Ta5Ni (space group No. 12); r2SCAN; modulus of rigidity (G) 64 GPa; modulus of elasticity 175 GPa
Ba3Fe2O6 (space group No. 139); r2SCAN+rVV10; modulus of rigidity (G) 50 GPa; modulus of elasticity 129 GPa
Pt7Cd (space group No. 225); r2SCAN; modulus of rigidity (G) 62 GPa; modulus of elasticity 171 GPa
Fe10O11 (space group No. 2); r2SCAN+U; modulus of rigidity (G) 65 GPa; modulus of elasticity 172 GPa
Hf2ZrSb (space group No. 82); r2SCAN; modulus of rigidity (G) 56 GPa; modulus of elasticity 145 GPa
SbAs3Te6 (space group P21/m); r2SCAN+rVV10; modulus of rigidity (G) 9 GPa; modulus of elasticity 23 GPa
BiSc4Te3 (space group P63/mmc); r2SCAN+rVV10; modulus of rigidity (G) 39 GPa; modulus of elasticity 99 GPa
Nd2Al3Ge (space group No. 25); r2SCAN+rVV10; modulus of rigidity (G) 58 GPa; modulus of elasticity 139 GPa